IrOCl₂ + O channel of gas-phase IrO₂Cl₂ dissociation by ωB97M-V//ωB97X-D3(BJ) (remark: not checked against measurements) => D_0 2.89 eV
removal of SH from gaseous Y(SH)₂ to leave Y(SH) by CCSD(T)//ωB97X-D3(BJ) (remark: not checked against measurements) => D_0 3.48 eV
gas-phase dissociation MoCp(OMe)2 → MoCp(OMe) + OCH3 by PBE0-D3(BJ)//ωB97X-D3(BJ) (remark: not checked against measurements) => D_0 3.05 eV
the gas-phase dissociation PH(NHMe)2 → P(NHMe)2 + H by B2GP-PLYP-D3(BJ)//ωB97X-D3(BJ) (remark: not checked against measurements) => D_0 3.20 eV
gas-phase dissociation GaH3(PMe3) → GaH3 + PMe3 by ωB97M-V//ωB97X-D3(BJ) (remark: not checked against measurements) => D_0 0.96 eV
gas-phase dissociation CH2=NH → CH2 + NH, parent molecule: methanimine by PBE0-D3(BJ)//ωB97X-D3(BJ) (remark: not checked against measurements) => D_0 6.54 eV
AsO₂ + Br channel of gas-phase AsO₂Br dissociation by B2GP-PLYP-D3(BJ)//ωB97X-D3(BJ) (remark: not checked against measurements) => D_0 2.07 eV
the gas-phase dissociation SiH2(nBu) → SiH2 + nBu by CCSD(T)//ωB97X-D3(BJ) (remark: not checked against measurements) => D_0 2.59 eV
the gas-phase dissociation ScOF → ScF + O by CCSD(T)//ωB97X-D3(BJ) (remark: not checked against measurements) => D_0 6.66 eV
removal of NH₃ from gaseous LaCl₃(NH₃) to leave LaCl₃ by B2GP-PLYP-D3(BJ)//ωB97X-D3(BJ) (remark: not checked against measurements) => D_0 1.29 eV
removal of NCO from gaseous TiCl₃(NCO) to leave TiCl₃ by B2GP-PLYP-D3(BJ)//ωB97X-D3(BJ) (remark: not checked against measurements) => D_0 4.31 eV
AsF + Cl channel of gas-phase AsFCl dissociation by B2GP-PLYP-D3(BJ)//ωB97X-D3(BJ) (remark: not checked against measurements) => D_0 3.24 eV
gas-phase dissociation InMe(nPr) → InMe + nPr by B2GP-PLYP-D3(BJ)//ωB97X-D3(BJ) (remark: not checked against measurements) => D_0 0.86 eV
TiI₂ + O channel of gas-phase TiOI₂ dissociation by B2GP-PLYP-D3(BJ)//ωB97X-D3(BJ) (remark: not checked against measurements) => D_0 6.86 eV
gas-phase dissociation Mo(tBu)Cl5 → MoCl5 + tBu by r²SCAN-D4//ωB97X-D3(BJ) (remark: not checked against measurements; the neutral has a lower form) => D_0 0.14 eV
the gas-phase dissociation SiClBr2I → SiBr2I + Cl by ωB97M-V//ωB97X-D3(BJ) (remark: not checked against measurements) => D_0 4.49 eV
gas-phase dissociation ZnMe(OCH2CF3) → ZnMe + OCH2CF3 by PBE0-D3(BJ)//ωB97X-D3(BJ) (remark: not checked against measurements) => D_0 3.78 eV
gas-phase dissociation PH2(NHtBu) → PH2 + NHtBu by B2GP-PLYP-D3(BJ)//ωB97X-D3(BJ) (remark: not checked against measurements) => D_0 3.01 eV
gas-phase dissociation GaCl2(OMe) → GaCl2 + OCH3 by ωB97M-V//ωB97X-D3(BJ) (remark: not checked against measurements) => D_0 3.57 eV
HfCl₃(C₂H₄) + Cl channel of gas-phase HfCl₄(C₂H₄) dissociation by ωB97M-V//ωB97X-D3(BJ) (remark: not checked against measurements) => D_0 4.17 eV
gas-phase dissociation ZrEtCl2 → ZrEtCl + Cl by ωB97M-V//ωB97X-D3(BJ) (remark: not checked against measurements; a ground state's spin is unsure) => D_0 5.40 eV
removal of NH₂ from gaseous Zr(NH₂)₃ to leave Zr(NH₂)₂ by B2GP-PLYP-D3(BJ)//ωB97X-D3(BJ) (remark: not checked against measurements; a ground state's spin is unsure) => D_0 4.56 eV
the gas-phase dissociation SO(OH)2 → S(OH)2 + O, parent molecule: sulfurous acid by B2GP-PLYP-D3(BJ)//ωB97X-D3(BJ) (remark: not checked against measurements) => D_0 4.86 eV
removal of NH₂ from gaseous InF(NH₂)₂ to leave InF(NH₂) by PBE0-D3(BJ)//ωB97X-D3(BJ) (remark: not checked against measurements) => D_0 2.83 eV
gas-phase dissociation W(vinyl)Cl5 → WCl5 + C2H3 by ωB97M-V//ωB97X-D3(BJ) (remark: not checked against measurements) => D_0 1.23 eV
gas-phase fragmentation of Bi(NH₂) into atomic bismuth and NH₂ by r²SCAN-D4//ωB97X-D3(BJ) (remark: not checked against measurements) => D_0 1.96 eV
GaH₂ + I channel of gas-phase GaH₂I dissociation by PBE0-D3(BJ)//ωB97X-D3(BJ) (remark: not checked against measurements) => D_0 3.29 eV
gas-phase dissociation Ni(CO)3(NMe3) → Ni(CO)2(NMe3) + CO by B2GP-PLYP-D3(BJ)//ωB97X-D3(BJ) (remark: not checked against measurements) => D_0 1.59 eV
gas-phase dissociation Si(iPr)Cl3 → SiCl3 + iPr by B2GP-PLYP-D3(BJ)//ωB97X-D3(BJ) (remark: not checked against measurements) => D_0 3.69 eV
the gas-phase dissociation Re(OH)3 → Re(OH)2 + OH by ωB97M-V//ωB97X-D3(BJ) (remark: not checked against measurements; includes a large, rough spin-orbit shift; a ground state's spin is unsure) => D_0 3.97 eV
SbH₂ + I channel of gas-phase SbH₂I dissociation by r²SCAN-D4//ωB97X-D3(BJ) (remark: not checked against measurements) => D_0 2.09 eV
the gas-phase dissociation CF3CH2OCF2CHF2 → CHF2CF2O + CF3CH2, parent molecule: 1,1,2,2-tetrafluoroethyl 2,2,2-trifluoroethyl ether by PBE0-D3(BJ)//ωB97X-D3(BJ) (remark: not checked against measurements) => D_0 3.70 eV